Simulation summary

When Heusler Co2MnSn (ε_biax = +1.5% in the (111) plane) is calculated with HSEsol, the density of states within about 0.2 eV of the Fermi level is 0.578 states/eV per atom, the spin polarisation near the Fermi level is -51.44 % and the largest spin moment on one atom is 3.815 μB. When unstrained Co2MnSn (L2_1, Fm-3m) is measured, the ordered moment is 3.6 μB (for Mn).

When InMg4Se5 (I4/mmm, #139) is calculated with rSCAN (remark: doubtful: it includes the strain energy of another functional's geometry), the formation energy is -1.25 eV/atom.

We ran DFT (PBEsol) on Na4O5Se (I4, #79) (lattice parameters set to Na4TeO5 values) and found that its electron effective mass is 0.51 m_e.

We ran rVV10 on C4H9NSe3 (P212121, #19) and found that its volume is 13.3 Å³/atom.

We ran HSE06 hybrid DFT on ε-Co (P4132, #213) (ε_biax = -1.2% in the (001) plane) and found that its magnetic moment is 1.89 μB/atom. As measured, unstrained Co (close-packed) has a saturation moment per atom of 1.7 μB.

When Br3CsSn (P4/mbm, #127) is calculated with DFT (PBEsol), the onset of strong absorption (10 per μm) is 1.905 eV, the reflectance at 589 nm is 26.73 %, the refractive index at 589 nm is 2.877, the extinction coefficient at 589 nm is 0.822, the refractive index at 193 nm is 1.777 and the extinction coefficient at 193 nm is 0.704.

We ran DFT (PBEsol) on Co3Pd5 (P2/m, #10) (remark: not the ground state) and found that its magnetic moment is 0.00 μB/atom.

We ran N12 on PdTeO3 (P21/m) (+2% biaxial strain in the (001) plane) and found that its onset of strong absorption (10 per μm) is 1.804 eV, its reflectance at 589 nm is 26.01 %, its refractive index at 589 nm is 2.841, its extinction coefficient at 589 nm is 0.779, its refractive index at 193 nm is 1.824 and its extinction coefficient at 193 nm is 1.490.

We ran PET-OMat-S (machine-learned potential) on Co4Ga3Pb (P4/mmm, #123) and found that its volume is 13.5 Å³/atom.

We ran HSE06 hybrid DFT on VSe (P63/mmc) (+2.4% biaxial strain in the (10-10) plane, other dimensions held) (remark: not the ground state) and found that its magnetic moment is 1.50 μB/atom.

We ran PBEsol+SOC on GdSH (P-6m2) and found that its magnetic moment is 2.32 μB/atom.

When GaSe (P63/mmc, #194) is calculated with PET-OMat-S (machine-learned potential), the formation energy is -0.31 eV/atom. Experimentally, GaSe (phase not stated) has a formation enthalpy of -161.2 kJ/mol.

When Ga2InSe2Te (P3m1, #156) (ε_biax = -2% in the (0001) plane) is calculated with rev-vdW-DF2, the calculated band gap is 0.36 eV.

When PdNiGe2 (P21/m) (-3.6% uniaxial strain along [001]) is calculated with DFT (PBEsol) (remark: doubtful), the energy relative to the unstrained cell is 6.711 meV/atom.

We ran HSE06 hybrid DFT on BaCu4Se3 (Cmcm, #63) and found that its calculated smallest direct gap is 0.935 eV.

When Ge4IrNi2 (R-3m, #166) is calculated with PET-OMat-S (machine-learned potential), the volume is 15.5 Å³/atom.